Simulation summary

## gaseous GaMeI, name: iodo(methyl)gallium
binary-encounter-Bethe (BEB) theory on Hartree-Fock orbitals with an ωB97M-V threshold results
remark: not checked against measurements
σ_ion (total, electron impact, 8 eV): 0.0418 Å²
σ_ion (total, electron impact, 10 eV): 0.370 Å²
σ_ion (total, electron impact, 12 eV): 1.57 Å²
σ_ion (total, electron impact, 15 eV): 3.40 Å²
σ_ion (total, electron impact, 20 eV): 6.22 Å²
σ_ion (total, electron impact, 30 eV): 9.43 Å²

## gaseous Ta(NtBu)Cl, name: (tert-butylimido)chlorotantalum
binary-encounter-Bethe (BEB) theory on Hartree-Fock orbitals with an ωB97M-V threshold results
remark: not checked against measurements; Hartree-Fock's electronic state may differ from DFT's; spin-contaminated
σ_ion (total, electron impact, 8 eV): 0.277 Å²
σ_ion (total, electron impact, 10 eV): 0.952 Å²
σ_ion (total, electron impact, 12 eV): 1.83 Å²
σ_ion (total, electron impact, 15 eV): 3.91 Å²
σ_ion (total, electron impact, 20 eV): 8.61 Å²
σ_ion (total, electron impact, 30 eV): 15.0 Å²

## gaseous Ta(O)Me2, name: dimethyloxotantalum
binary-encounter-Bethe (BEB) theory on Hartree-Fock orbitals with an ωB97M-V threshold results
remark: not checked against measurements; Hartree-Fock's electronic state may differ from DFT's
σ_ion (total, electron impact, 8 eV): 0.0269 Å²
σ_ion (total, electron impact, 10 eV): 0.289 Å²
σ_ion (total, electron impact, 12 eV): 0.605 Å²
σ_ion (total, electron impact, 15 eV): 1.70 Å²
σ_ion (total, electron impact, 20 eV): 4.48 Å²
σ_ion (total, electron impact, 30 eV): 8.19 Å²

## gaseous MoO(NH2)2, name: diamidooxomolybdenum
binary-encounter-Bethe (BEB) theory on Hartree-Fock orbitals with an ωB97M-V threshold results
remark: not checked against measurements; Hartree-Fock's electronic state may differ from DFT's; a ground state's spin is unsure
σ_ion (total, electron impact, 8 eV): 0.188 Å²
σ_ion (total, electron impact, 10 eV): 0.657 Å²
σ_ion (total, electron impact, 12 eV): 1.13 Å²
σ_ion (total, electron impact, 15 eV): 2.26 Å²
σ_ion (total, electron impact, 20 eV): 4.49 Å²
σ_ion (total, electron impact, 30 eV): 7.76 Å²

## gaseous Hf(NEt2), name: (diethylamido)hafnium
binary-encounter-Bethe (BEB) theory on Hartree-Fock orbitals with an ωB97M-V threshold results
remark: not checked against measurements; Hartree-Fock's electronic state may differ from DFT's
σ_ion (total, electron impact, 8 eV): 1.33 Å²
σ_ion (total, electron impact, 10 eV): 2.87 Å²
σ_ion (total, electron impact, 12 eV): 4.26 Å²
σ_ion (total, electron impact, 15 eV): 6.29 Å²
σ_ion (total, electron impact, 20 eV): 10.1 Å²
σ_ion (total, electron impact, 30 eV): 15.1 Å²

## gaseous Rh(C4H6), name: (butadiene)rhodium
binary-encounter-Bethe (BEB) theory on Hartree-Fock orbitals with an ωB97M-V threshold results
remark: not checked against measurements; Hartree-Fock's electronic state may differ from DFT's
σ_ion (total, electron impact, 8 eV): 0.301 Å²
σ_ion (total, electron impact, 10 eV): 0.915 Å²
σ_ion (total, electron impact, 12 eV): 1.90 Å²
σ_ion (total, electron impact, 15 eV): 3.76 Å²
σ_ion (total, electron impact, 20 eV): 7.02 Å²
σ_ion (total, electron impact, 30 eV): 11.6 Å²

## gaseous Sn(OH), name: hydroxotin
binary-encounter-Bethe (BEB) theory on Hartree-Fock orbitals with an ωB97M-V threshold results
remark: not checked against measurements
σ_ion (total, electron impact, 8 eV): 0.341 Å²
σ_ion (total, electron impact, 10 eV): 0.900 Å²
σ_ion (total, electron impact, 12 eV): 1.44 Å²
σ_ion (total, electron impact, 15 eV): 2.35 Å²
σ_ion (total, electron impact, 20 eV): 3.71 Å²
σ_ion (total, electron impact, 30 eV): 5.29 Å²

## gaseous Mo(C2H4)(CO), name: carbonyl(ethylene)molybdenum
binary-encounter-Bethe (BEB) theory on Hartree-Fock orbitals with an ωB97M-V threshold results
remark: not checked against measurements; Hartree-Fock's electronic state may differ from DFT's; a ground state's spin is unsure
σ_ion (total, electron impact, 8 eV): 0.205 Å²
σ_ion (total, electron impact, 10 eV): 0.886 Å²
σ_ion (total, electron impact, 12 eV): 1.99 Å²
σ_ion (total, electron impact, 15 eV): 3.65 Å²
σ_ion (total, electron impact, 20 eV): 6.35 Å²
σ_ion (total, electron impact, 30 eV): 10.3 Å²

## gaseous As(OH)2, name: dihydroxoarsenic
binary-encounter-Bethe (BEB) theory on Hartree-Fock orbitals with an ωB97M-V threshold results
remark: not checked against measurements
σ_ion (total, electron impact, 8 eV): 0.0280 Å²
σ_ion (total, electron impact, 10 eV): 0.306 Å²
σ_ion (total, electron impact, 12 eV): 0.559 Å²
σ_ion (total, electron impact, 15 eV): 1.11 Å²
σ_ion (total, electron impact, 20 eV): 2.44 Å²
σ_ion (total, electron impact, 30 eV): 4.55 Å²

## gaseous AuMe2(PMe3), name: dimethyl(trimethylphosphine)gold
binary-encounter-Bethe (BEB) theory on Hartree-Fock orbitals with an ωB97M-V threshold results
remark: not checked against measurements; Hartree-Fock's electronic state may differ from DFT's
σ_ion (total, electron impact, 8 eV): 0.314 Å²
σ_ion (total, electron impact, 10 eV): 0.872 Å²
σ_ion (total, electron impact, 12 eV): 1.70 Å²
σ_ion (total, electron impact, 15 eV): 3.83 Å²
σ_ion (total, electron impact, 20 eV): 9.12 Å²
σ_ion (total, electron impact, 30 eV): 16.8 Å²

## gaseous MoCpCl(CO)3, name: tricarbonylchloro(cyclopentadienyl)molybdenum
binary-encounter-Bethe (BEB) theory on Hartree-Fock orbitals with an ωB97M-V threshold results
remark: not checked against measurements; Hartree-Fock's electronic state may differ from DFT's
σ_ion (total, electron impact, 8 eV): 0.0186 Å²
σ_ion (total, electron impact, 10 eV): 0.523 Å²
σ_ion (total, electron impact, 12 eV): 1.61 Å²
σ_ion (total, electron impact, 15 eV): 4.02 Å²
σ_ion (total, electron impact, 20 eV): 8.53 Å²
σ_ion (total, electron impact, 30 eV): 16.4 Å²

## gaseous ZnCl(NEt2), name: chloro(diethylamido)zinc
binary-encounter-Bethe (BEB) theory on Hartree-Fock orbitals with an ωB97M-V threshold results
remark: not checked against measurements
σ_ion (total, electron impact, 8 eV): 0.0192 Å²
σ_ion (total, electron impact, 10 eV): 0.403 Å²
σ_ion (total, electron impact, 12 eV): 0.766 Å²
σ_ion (total, electron impact, 15 eV): 2.41 Å²
σ_ion (total, electron impact, 20 eV): 6.27 Å²
σ_ion (total, electron impact, 30 eV): 12.0 Å²